Crystal & Space group & Case & Functional & Result \\
\hline
TiZrPTe$_{2}$ & - & $\mathrm{Te_{P}}^{0}$ center in a sheet, 35-atom cell, chemical potentials of the pure elements & PET-MAD-S 1.6 (machine-learned potential) & defect formation enthalpy ΔH$_{f}$ 1.48 eV \\
InGaAlP$_{3}$(11$\bar{2}$0) surface & P3m1 & thickness t = 7.9 Å & DFT-PBE & calculated minimum vertical band gap 1.611 eV \\